Simulation summary

1. B3Cs3Se10 in #2: r2SCAN+rVV10 heat of formation -0.7 eV per atom
2. AgGa5Se4S4 in P-42m: r2SCAN+rVV10 heat of formation -0.7 eV per atom
3. Ru2TaZr in #123: DFT-r2SCAN heat of formation -0.5 eV per atom
4. Cd2Se3TeZn2 in #5: DFT-r2SCAN heat of formation -0.7 eV per atom